According to rev-vdW-DF2, VPtS2Se2 (space group P3m1) has a volume of 19.4 Å³ per atom.
According to DFT (PBE), Ag₂InGaS₄ (space group I4̄) (applied [001]–[100] shear of +5.4%) has a mean nearest-neighbour (NN) spacing of 2.399 Å, a shortest Ga–X distance (X in the first shell) of 2.309 Å and a largest Ga–ligand distance in the first coordination shell of 2.329 Å.
At the HSE06@PBE level, rock-salt NaF (space group Fm-3m) (-1% biaxial strain in the (001) plane) shows a calculated lowest direct bandgap of 8.834 eV. Experimentally, unstrained NaF (Fm-3m) has a band gap of 11.5 eV (approximate).
According to GFN1-xTB (tight binding), Ga₅P₄As (space group R3m) has a lowest optical phonon frequency at Γ (imaginary shown as negative) of 44.82 1/cm.
According to DFT (PBEsol), Ti3W3Ru7 (space group R3m) (+2.4% biaxial strain in the (0001) plane) has a perpendicular strain ε⊥ along the (0001) normal of -2.158 %.
At the DFT (PBEsol) level, magnesium germanium nitride (MgGeN₂) (space group P3m1) shows a lattice parameter a of 3.213 Å, a cell length c of 5.383 Å, a density ρ of 4.311 g/cm3 and a mean nearest-neighbour (NN) spacing of 1.884 Å. Measurements on MgGeN2 (Pna21) find a density of 4.41 g/cm³ (X-ray density, X-ray powder diffraction).
According to PET-OMAD-S (machine-learned potential), NbW₂MoSi₈ (space group P2/m) ((010) biaxial strain, ε∥ = +1%, ε⊥ = 0) has a ΔE vs. the undeformed cell of 3.905 meV atom⁻¹ and an average in-plane stress (tensile positive) of 4.602 GPa.
At the DFT (PBE) level, CsTaTe₃ (space group P6₃/mmc) (remark: doubtful: it includes the strain energy of another functional's geometry) shows a formation enthalpy of -0.60 eV atom⁻¹.
According to DFT (PBE), Y2BiNbO7 (space group Imma) has a density ρ of 6.338 g/cm3, a mean nearest-neighbour (NN) spacing of 2.123 Å, a lattice parameter a of 7.471 Å, a b lattice parameter of 7.661 Å, a cell length c of 10.83 Å and an average distance from the Nb site to its 6 nearest neighbors of 1.982 Å.
According to MACE-MPA-0 (machine-learned potential), ZrVN₂ (space group P4/mmm) has a volume of 10.8 Å³ per atom.
At the SevenNet-l3i5 (machine-learned potential) level, BiBa₂NbO₆ (space group P4/mmm) shows a bulk modulus of 106 GPa.
According to MACE-MPA-0 (machine-learned potential), Fe9NiPd2 (space group P4/mmm) has a Hill-averaged shear modulus GH of 59.49 GPa, a modulus of elasticity (Hill average) of 160.6 GPa, a C11 of 291.3 GPa, a C12 of 74.58 GPa, a C13 of 167.7 GPa and a C33 of 198.1 GPa.